First-principles data

LAK gives Lu2GaAlO6 (Cm) a mean electron mass of 0.39 electron masses.
DFT (r2SCAN) gives monoclinic Mg₄GeSnO₈ (P2/m, monoclinic) (at the lattice parameters of Mg₄HfSnO₈) a mean electron mass of 0.31 electron masses.
r2SCAN+rVV10 gives In2S3 (Cc) a mean electron mass of 0.22 electron masses.
DFT (PBE) predicts that tetragonal Al₂TaNbO₈ (I-4, tetragonal) has a mean electron mass of 3.03 electron masses.